Calculated properties

ZrIr2Pd (P4/mmm) by DFT (PBEsol) → B0 262 GPa
Ru4NiRh3P4 (P-43m, cubic) by SevenNet-0 (machine-learned potential) → B0 242 GPa
GaAl4As5 (I-4, tetragonal) by MACE-MPA-0 (machine-learned potential) → B0 81 GPa
LiLuPdSn (F-43m, cubic) by SG4 → B0 97 GPa
IrAlS (Pmn21, orthorhombic) by SOGGA → B0 161 GPa
TaWCu2 (Pm, monoclinic) by r2SCAN meta-GGA → B0 211 GPa
RhAg2 (I4/mmm, tetragonal) by PET-OMat-S (machine-learned potential) → B0 124 GPa
TiMoSe3Te (P3m1, trigonal) by rVV10 → B0 44 GPa
BaLaMnO4 (I4mm, tetragonal) by MACE-MPA-0 (machine-learned potential) → B0 86 GPa
Hf3S4Se2 (P31m) by MACE-MPA-0+D3(BJ) (machine-learned potential) → B0 39 GPa
LaPd5Al2 (I4/mmm, tetragonal) by HSE06 hybrid DFT → B0 126 GPa
CsTlO2 (R-3m, rhombohedral) by DFT-LDA → B0 90 GPa